Crystal  Space group  Case  Functional  Remark  Result
tungsten diphosphide  C2/m  silicon dopant on a phosphorus site (8-fold site), on 1 of 24 sublattice sites  SOGGA  doubtful: it includes the strain energy of another functional's geometry  ΔE_sub 0.15 eV
chalcopyrite CuGaS2  I-42d  Zr substituting for Cu, 1 in 8  MS0  doubtful: the moment doesn't fit the electron count, so bands are partly filled on this k-mesh  net spin magnetization integrated over the cell 1.667 μB; highest spin moment of any atom 0.933 μB
CuPtSb  Cmce  (001) surface, 12.9 Å film  vdW-DF3-opt2  -  workfunction 4.89 eV
keatite (SiO2)  P43212  B substituting for Si (site 1 of 2), 1 in 12  DFT (PBEsol)  -  ΔE_sub 4.12 eV
ZnIrScY  -  film, in (110) orientation,, film thickness ~10 Å  optB88-vdW  -  workfunction 2.79 eV
GaFeMnMo  F-43m  -  r2SCAN meta-GGA  -  cell parameter a 5.816 angstrom
Bi2Pd5  P-1  neutral palladium vacancy (site 2 of 4), supercell of 28 atoms  r2SCAN meta-GGA  -  average outward relaxation of the first-neighbor shell around the defect -0.023 angstrom; largest atomic shift in the host crystal 0.057 angstrom
Ag2H2OFI  P21  Cl substituting for F, 1 in 4  evGW0@r²SCAN  -  calculated widest DOS gap near the Fermi level E_F 3.111 eV; calculated HOMO-LUMO gap 3.111 eV
RhInO3 perovskite  -  (100) surface, film thickness 10.8 Å  DFT (PBEsol)  -  calculated lowest direct bandgap 0.276 eV
Zn4CdMgO6  Pm  neutral oxygen vacancy (site 6 of 6), supercell of 24 atoms  HSE06 hybrid DFT  -  average outward relaxation of the first-neighbor shell around the defect -0.108 angstrom; largest atomic shift in the host crystal 0.458 angstrom
PdGaAl  I4mm  -  DFT-LDA  -  N(E) within ~0.2 eV of E_F 0.234 states/eV per atom; average band velocity magnitude at E_F 10.28 10⁵ m/s
Hf3IrAl3Si2  P-62m  -  DFT (PBEsol)  -  C33 255.0 GPa; C44 97.54 GPa; ν_H 0.311; polycrystalline longitudinal elastic wave velocity v_l 4.988 km s⁻¹; v_t (polycrystal) 2.614 km s⁻¹; Debye temperature from elastic constants 343.4 K